| Formula | Symmetry | Case | Functional | Remark | Total spin-up minus spin-down population of the Ba atoms [electrons] | Total spin-up minus spin-down population of the Hf atoms [electrons] | Total spin-up minus spin-down population of the O atoms [electrons] | Total spin-up minus spin-down population of the Zr atoms [electrons] |
|---|---|---|---|---|---|---|---|---|
| monoclinic HfO2 | P21/c | Ba on Hf's site next to Zr on Hf's site, charge -1, spin 1/2, about C1 symmetry | r²SCAN on HSE06 geometries | this charge is never the stable one | 0.03 | -0.02 | 1.00 | 0.00 |